Simulation summary

Compound, Symmetry, System, Theory, Remark, Result
the gas-phase reaction Pd(Me-amd)2 → Pd(Me-amd) + Me-amd, -, "Me-amd: N,N'-dimethylacetamidinato", a collision-limit estimate on ωB97M(2)//PBE0-D3(BJ), not checked against measurements, "log10 k∞ (s⁻¹), upper bound, 200 °C -17.8; log10 k∞ (s⁻¹), upper bound, 300 °C -10.9; log10 k∞ (s⁻¹), upper bound, 400 °C -6.0"
4H-SiC, -, "As on the Si site neighboring a C-site vacancy, on the hexagonal site of C and the hexagonal site of Si, net spin 0 μB at charge +1 and 1 μB at charge 0", HSE06, such values missed their lab check, "Franck–Condon shift dFC in charge state +1, from the geometry of charge state 0 0.54 eV; SHR in charge state +1, from the geometry of charge state 0 14; energy of the effective phonon mode at charge +1, 1D configuration coordinate for the +1/0 transition 34 meV; Franck–Condon shift dFC in charge state 0, from the geometry of charge state +1 0.59 eV; SHR in charge state 0, from the geometry of charge state +1 14; energy of the effective phonon mode at charge 0, 1D configuration coordinate for the +1/0 transition 38 meV"
regular-density glassy SiO₂ (structure created by bond switching), -, "reaction Si-O + HF → Si-F + H-O of one molecule with one Si-O bond, at one 1.61 Å bond picked as typical, with the attacked Si bonded to 4 O, and the leaving O to 2 Si at an angle of 141° to the bond, at the transition state", r²SCAN+rVV10, the glass is a bond-switching model; the highest of 2 saddles, Bader effective charge of the Si being attacked 3.27 e; Bader charge of the leaving oxygen -1.56 e; Bader charge of the molecule-derived F -0.82 e; Bader charge on the transferred H atom 0.70 e
the gas-phase dissociation IrClBr3⁻ → IrClBr2 + Br⁻, -, -, ωB97M-V//ωB97X-D3(BJ), not checked against measurements, E_diss at 0 K 3.03 eV
aqueous oxidation of the Si-Si bond of Si(OH)3-SiH3 (a cluster model of silicon) by H2O2 with F⁻, -, "3 further explicit waters, etchant at 1 mol/L, its parts already together, multistep oxidation", ωB97M-V/SMD//B3LYP-D4, this method missed its lab check, "electronic energy of the pre-reaction complex with respect to the separated reactants -53.2 kJ/mol; E_elec rel. to isolated reactants (TS1, Si-O formation, 2 × H transfer) -1.2 kJ/mol; E_elec rel. to isolated reactants (INT, adduct) -13.8 kJ/mol; electronic energy of the second transition state relative to the separated reactants (Si-O forms, Si-Si breaks, O-O breaks and H transfer) 25.6 kJ/mol; electronic energy of the product complex relative to the isolated reactants -611.8 kJ/mol"
reaction AlCl3* → AlCl2* + Cl* on Al/Ni-terminated NiAl(110) precovered with 7.5 Cl per nm², -, 0.94 nm² cell, rev-vdW-DF2, "this method missed its lab check on clean surfaces' barriers; the barrier may be too high, as the path starts above the reactants' lowest state; the saddle has no imaginary mode on a rigid slab; any barrier to entering the layer is left out", TS energy vs. gas-phase reactant 0.30 eV
sinoite (Si₂N₂O), -, "Cu on the Si site, charge +1, spin 2, about C1 symmetry, nucleus: N with 2 Si at 1.74 to 1.75 Å and 1 Cu at 1.97 Å, 1.97 Å from the atom with the most spin", r²SCAN on HSE06 geometries, -, e²Qq/h (¹⁴N) 3.67 MHz; site spin magnetisation (Voronoi-cell integration) 0.839 electrons
the reaction RhH(CO)* → Rh(CO)* + H* on Rh(111), -, -, optB88-vdW//rev-vdW-DF2, the same calculation in rev-vdW-DF2 missed its lab check, activation barrier relative to the adsorbed reactant 0.21 eV
reaction Al(N(CH3)2)I2* → Al(N(CH3)2)I* + I* on Al-terminated θ-CuAl2(001), -, -, optB88-vdW//rev-vdW-DF2, the same calculation in rev-vdW-DF2 missed its lab check, activation barrier relative to the adsorbed reactant 0.09 eV; TS energy vs. gas-phase reactant -2.42 eV
clean ruthenium (0001) versus OH-terminated amorphous SiO₂ (4.1 OH/nm²), -, "initial uptake of tricarbonyl(trimethylenemethane)ruthenium after the inhibitor benzaldehyde (100 Pa; a layer with a one-molecule gap in each cell wherever it stays), precursor at 10 Pa", transition-state theory on rev-vdW-DF2//r²SCAN+rVV10 (no better than guessing on published processes), "this method missed its lab check on sticking probabilities; first steps on ideal surfaces, not a film's selectivity; one patch of a glass that a learned potential made; the reference surface relaxed to a lower form; the slab has a lower form; this approach missed its lab check on selectivity; uptake on Ru(0001) may be too high", log10 of the uptake rate ratio of Ru(0001) to SiO₂ at 150 °C 4.4
Si, -, "S at a substitutional site neighboring Sn at a substitutional site, charge 0, atom: S with 3 Si at 2.43 to 2.45 Å and 1 Sn at 2.63 Å, part of the defect", r²SCAN ΔSCF, "such values missed their lab check, which had only other elements; one k-point can split like atoms by about 0.3 eV; less sure, as charge may have moved towards the hole", S 2p core-level shift with respect to S_Si in the 0 charge state -0.15 eV; final-state contribution to the S 2p core-level shift relative to S on the Si site in charge state 0 -0.01 eV
gaseous ZnMeI, -, name: iodo(methyl)zinc, ωB97M-V//ωB97X-D3(BJ), -, "E(cation, optimized) − E(cation, neutral geometry) -0.15 eV"
a shorted capacitor of polar (Pca21) HfO2 (001) between Au(111) electrodes, -, "8 cation planes thick, fcc Au strained to fit the film, abrupt single-domain model, polarization counted from cubic fluorite", RPBE on r²SCAN+rVV10 geometries, the same calculation in r2SCAN+rVV10 missed its lab check; an electrode reconstructed; includes any change in the interface's bonding, n-type Schottky barrier for P away from the electrode relative to P toward it 0.00 eV
CHC(ads) → C2(ads) + H(ads) on ε-TaN(10-11) (N termination), -, -, optB88-vdW//rev-vdW-DF2, the same calculation in rev-vdW-DF2 missed its lab check, activation barrier relative to the adsorbed reactant 0.91 eV
OH⁻-induced Si–H bond rupture in SiH₂(SiH₃)-H (a molecular model of silicon) in aqueous media, -, "3 further explicit waters, etchant at 1 mol/L, associative path", LC-ωPBE-D3(BJ)/SMD//B3LYP-D4, "this method missed its lab check; in ωB97M-V/SMD it lies below a neighboring minimum, so is no barrier from that side", ΔG‡ for H transfer via TS3 measured from the separated reactants at 25 °C 57.9 kJ/mol
gas-phase dissociative electron attachment e⁻ + RuCpCl(CO) → RuCp(CO) + Cl⁻, -, -, ωB97M-V//ωB97X-D3(BJ), not checked against measurements, thermodynamic energy threshold E_thr at 0 K 0.46 eV
Au/Ag(111) (single adatom), -, -, PBEsol, the same calculation in r2SCAN+rVV10 missed its lab check on metal adatoms, "Ead, free-atom reference (negative for exothermic adsorption) -2.984 eV"
hexagonal La₂O₃, -, C on the La site, DD-RSH-CAM, r2SCAN misplaces the host's 4f levels; the host's gap may be too wide; this method missed its lab check, ε(+1/-1) − Ev 4.77 eV; Ec − ε(+1/-1) 1.51 eV
reaction Ru(cod)* → Ru* + cod* on Ru(0001), -, "cod: 1,5-cyclooctadiene", r²SCAN+rVV10//rev-vdW-DF2, the same calculation in rev-vdW-DF2 missed its lab check; DFT didn't follow the whole path, activation barrier relative to the adsorbed reactant 1.44 eV
argutite (GeO₂), -, "Ge-site vacancy, charge -2, spin 1, about Ci symmetry, nucleus: O with 3 Ge at 1.86 to 1.93 Å, 2.55 Å from the atom with the most spin, mean of 2 alike", HSE06, -, isotropic ¹⁷O HFCC -2.59 MHz; anisotropic ¹⁷O hyperfine coupling constant b (A∥ = a + 2b) -2.23 MHz; e²qQ/h for ¹⁷O 7.60 MHz; electric field gradient asymmetry parameter 0.09; site spin magnetisation (Voronoi-cell integration) 0.022 electrons; Ns↑ − Ns↓ in the atom's PAW sphere 0.001 electrons
HfSiO₄, I4₁/amd, "Hf-site vacancy, charge +2, spin 1, about C2 symmetry, nucleus: Hf with 8 O at 2.11 to 2.29 Å, 4.23 Å from the atom with the most spin, mean of 2 alike", HSE06, the state is in doubt; the isotropic part lacks core polarization, smallest-magnitude principal value of the ¹⁷⁷Hf hyperfine tensor -0.48 MHz; intermediate-magnitude principal value of the ¹⁷⁷Hf hyperfine tensor -0.64 MHz; principal component of A(¹⁷⁷Hf) with the largest absolute value -0.70 MHz
the gas-phase dissociative ionization e⁻ + MoHCl3 → MoCl3 + H⁺ + 2 e⁻, -, -, r²SCAN-D4//ωB97X-D3(BJ), not checked against measurements, thermodynamic energy threshold E_thr at 0 K 16.11 eV
FeSi-type RuSi, P2₁3, interstitial Ta, DD-RSH-CAM, the guest may have taken a host atom's site; this charge state isn't settled, "nearest-neighbour distance dNN of Ta (neighbour: Ru), charge +3 2.48 Å; nearest-neighbour distance dNN of Ta (neighbour: Ru), charge +1 2.47 Å; nearest-neighbour distance dNN of Ta (neighbour: Si), charge -1 2.50 Å"
GeAsSe, Pnna, interstitial P, r²SCAN+rVV10, the guest may have taken a host atom's site, "net atomic charge of P from Bader analysis, defect charge state +3 -0.40 e; net atomic charge of P from Bader analysis, defect charge state +2 -0.44 e"